First-principles data

PbMnBr4 in P2/m, sheet, 2 layers by LDA → largest on-site spin moment 4.339 μB
Ag₃C₆K₂N₆Na in #162, neutral silver vacancy defect, 36-atom supercell, elemental reference states by r2SCAN → defect formation enthalpy ΔHf 2.31 eV
GeNiRuSi in #4, (100) surface plane, film thickness 13.9 Å by PBEsol → electron work function 4.33 eV
Ba2AgIn2 in C2/m by PET-OMAD-S (machine-learned potential) → incompressibility 31 GPa
AuCuIn₄ in #123, (101) surface plane, film thickness 3.7 Å by r2SCAN → specific surface energy 0.63 J/m^2
calcium peroxide (CaO₂) in #71, (001) surface plane, film thickness 11.4 Å by LDA (remark: doubtful: it includes the strain energy of another functional's geometry) → specific surface energy 0.90 J/m^2
MgPb₂SSe₂ in #44, (010) surface plane, film thickness 8.8 Å by LDA → calculated min. direct gap 1.137 eV
SrPdAl3 in I4mm, (100) surface, 10.8 Å film by optB86b-vdW → calculated band gap 0.00 eV
AsNb₂P in #8 by PET-MAD-S 1.6 (machine-learned potential) → volume per atom 16.8 Å³ per atom
GeIr₂LaP in #129, neutral iridium vacancy defect (5-fold site), periodic cell with 30 atoms by r2SCAN → mean density of states in a window of roughly ±0.4 eV centred on EF 0.491 states/eV per atom
MgO₄Ti₂ in #141, substitutional iron impurity at the magnesium site, site fraction 1/4 by r2SCAN → a 5.983 Å, cell parameter along the c axis 8.519 Å, average bond length at the dopant site (4 nearest neighbors) 1.934 Å, volumetric strain based on volume per atom 0.931 %
Mg2ZnS2Te in Cmc21 by PBEsol → volume per atom 24.3 Å³ per atom
Ag₅Au₃CuSn₂ in #8 by PBEsol → volume per atom 18.2 Å³ per atom
BaSe₂Zn in #84 by LDA → calculated min. direct gap 2.222 eV
GeRuSi in #129, (001) surface plane, film thickness 10.7 Å by MS2 (remark: doubtful) → electron work function 4.80 eV
In3TeSeS in P3m1, neutral S vacancy (site 1 of 2), 36-atom cell by HSEsol → calculated largest spacing between adjacent energy levels near the Fermi level 0.594 eV, calculated HOMO-LUMO energy gap ΔEHL 0.594 eV
CaFeNiAs2 in I-4m2 by HSEsol (remark: not the ground state) → calculated band gap 0.00 eV
AlGa₂Ir₆Zn₃ in #65 by PBEsol → volume per atom 13.5 Å³ per atom
O₆Ru₂Sr in #162, substitutional iridium impurity at the ruthenium site, site fraction 1/6 by PBEsol+SOC (remark: doubtful: the moment doesn't fit the electron count, so bands are partly filled on this k-mesh) → total spin magnetic moment of the cell 0.845 μB, largest on-site spin moment 0.200 μB, largest single-atom μ_orb (magnitude) 0.007 μB
Ge₃Si₃Sn in #8, substitutional manganese impurity at the silicon site (site 5 of 6), site fraction 1/18 by r²SCAN+rVV10 (remark: doubtful: the moment doesn't fit the electron count, so bands are partly filled on this k-mesh) → calculated HOMO-LUMO energy gap ΔEHL 0.000 eV
As₇Ga₈P in #146, substitutional germanium impurity at the arsenic site (site 1 of 3), site fraction 1/14 by PBEsol → a 9.702 Å, cell parameter along the c axis 11.97 Å, average bond length at the dopant site (4 nearest neighbors) 2.457 Å, volumetric strain based on volume per atom -0.265 %
BaSrHg4 in F-43m by r2SCAN → a 8.874 Å, ρ 9.763 g/cm3, mean distance to the closest neighbouring atom 3.314 Å, mean bond length at the Hg site for 6-fold coordination 3.138 Å
Y2Ru2BSi2 in C2/m, Cl substituting for B, 1 in 4 by r2SCAN → a 10.89 Å, unit cell dimension b 4.138 Å, cell parameter along the c axis 6.923 Å, average bond length at the dopant site (2 nearest neighbors) 2.245 Å, volumetric strain based on volume per atom 1.808 %
Cu₄LaPt in #216 by r2SCAN → mean density of states in a window of roughly ±0.4 eV centred on EF 0.445 states/eV per atom